Computed values

compound, space group, functional, formation enthalpy [eV atom⁻¹]
GaAlP2, Pmm2, r²SCAN-L, -0.62
lithium metagallate, I-42d, DFT-r2SCAN, -2.20
Pt2SeS, Fmmm, RPA@r²SCAN, -0.40
NbSiSb, P4/nmm, r²SCAN+SOC, -0.46